Within HSE06, trigonal Br<sub>4</sub>InNa in P3m1, trigonal (uniaxial [11-20] strain of -1.5%) is found to have a calculated min. direct gap of 0.448 eV.

Within PBE, orthorhombic La<sub>2</sub>O<sub>7</sub>Ti<sub>2</sub> in Cmc2<sub>1</sub>, orthorhombic (-1.5% (001) biaxial strain) (remark: doubtful) is found to have a CBM effective mass of 2.34 m0.

rhombohedral ordered AlP<sub>0.75</sub>Sb<sub>0.25</sub> in R3m, rhombohedral (uniaxial [0001] strain of +2%) was studied in PBE, where its strain energy equals 3.653 meV per atom and its uniaxial stress (+ tensile, − compressive) equals 2.582 GPa.

monoclinic ordered GaP<sub>0.5</sub>As<sub>0.5</sub> in Cm, monoclinic was studied in HSE06, where its calculated energy gap equals 1.66 eV. In experiments on GaP0.5As0.5 (alloy, F-43m), the band gap is 2.05 eV.

Within PBEsol, monoclinic AlCo<sub>2</sub>CuO<sub>4</sub> in C2/m, monoclinic (+0.75% (001) biaxial strain) is found to have a lattice parameter a of 11.59 angstrom, a unit-cell parameter b of 2.858 angstrom, a unit cell dimension c of 4.855 angstrom, a D<sub>calc</sub> of 5.690 g/cc, an average nearest-neighbor distance of 1.882 angstrom and a shortest center-to-vertex distance in the Al coordination polyhedron of 1.873 angstrom.

Ge5Si in P3m1 was studied in PBEsol, where its V/N equals 22.4 Å^3/atom.

Within GFN1-xTB (tight binding), orthorhombic AlGaInP<sub>3</sub> in Imm2, orthorhombic (-1.5% (001) biaxial strain) is found to have a V/N of 22.8 Å^3/atom.

Within r2SCAN, B2 AlNi in Pm-3m, cubic (remark: without LO-TO splitting) is found to have a highest-frequency Γ mode without LO–TO splitting of 311 cm-1.

Within r2SCAN, cubic Ga<sub>4</sub>NP<sub>3</sub> in P-43m, cubic (remark: doubtful: so small a gap may close between the k-points) is found to have a calculated energy gap of 0.10 eV.

Within PBEsol, orthorhombic AlInN<sub>4</sub>Sc<sub>2</sub> in Pmmm, orthorhombic (P = 10 GPa) is found to have a maximum first-shell bond length around scandium of 2.206 angstrom and a volumetric change of -4.271 %.

Within PBEsol, rhombohedral Co<sub>3</sub>PtS<sub>2</sub>Si in R-3m, rhombohedral is found to have a total magnetic moment per atom of 0.36 Bohr magnetons per atom.

Within PBEsol, cubic Al<sub>2</sub>W in Fm-3m, cubic is found to have a N(E) within ~0.2 eV of E<sub>F</sub> of 1.140 states/eV per atom and an average v<sub>F</sub> of 3.805 10⁵ m/s.

Within PW91, orthorhombic ordered TaSi<sub>0.5</sub>Ge<sub>0.5</sub> in Immm, orthorhombic is found to have a N(E) within ~0.2 eV of E<sub>F</sub> of 0.471 states/eV per atom and an average v<sub>F</sub> of 6.744 10⁵ m/s.

Within PET-OMAD-S+D3(BJ) (machine-learned potential), Sc2Ga2Al3N7 in Cm (-1.2% biaxial strain in the (001) plane) is found to have a V/N of 9.1 Å^3/atom.

rhombohedral CrF<sub>12</sub>K<sub>4</sub>Pt in R-3m, rhombohedral (+1.5% biaxial strain parallel to (0001), zero out-of-plane strain) was studied in MACE-MPA-0 (machine-learned potential), where its strain energy equals 0.679 meV per atom and its ⟨σ<sub>∥</sub>⟩ (tension positive) equals 0.395 GPa.

monoclinic CdMg<sub>2</sub>O<sub>4</sub>Sn in Pm, monoclinic was studied in rev-vdW-DF2, where its shortest center-to-vertex distance in the Sn coordination polyhedron equals 2.206 angstrom and its maximum first-shell bond length around tin equals 2.557 angstrom.